Calculated properties

At the r²SCAN+rVV10 level, NbAs (I4₁md) (+1% (110) biaxial strain) shows an E(ε) − E(0) of 4.202 meV/atom and a mean biaxial stress (tension positive) of 3.805 GPa.